First-principles data

* Mg2Zn3SSe4 [Cm]: HSEsol CBM effective mass 0.17 m0
* InAl2P2Sb [Imm2], (100) surface, 12.3 Å film: mTASK calculated energy band gap 1.55 eV
* ZrCu9Zn2 [C2/m], neutral Zr antisite on the Zn site, pure-element reservoirs, 36-atom supercell: DFT-r2SCAN formation energy E_f -1.13 eV
* MgLa2CoC [P4/mmm], P substituting for C, sublattice concentration 1/6: DFT (LDA) substitution energy E_sub -1.80 eV
* HfAuIn [P-6m2], (11-20) surface, 4.7 Å film: DFT-r2SCAN (remark: doubtful) density of states N(E) averaged over approximately E_F ± 0.2 eV 0.928 states/eV per atom
* Mg2Pb3S4Se(11-20) surface [R-3m], 8.0 Å thick: LAK (remark: doubtful: it includes the strain energy of another functional's geometry) γ_surf 0.20 J/m²
* tetragonal Pb3O4, Ge substituting for Pb (3-fold site), sublattice concentration 1/12: DFT-HSE06 substitution energy E_sub -0.03 eV
* Ba3Ga4Si2(110) surface [C2/m], 4.0 Å thick: DFT-r2SCAN work function Φ 2.86 eV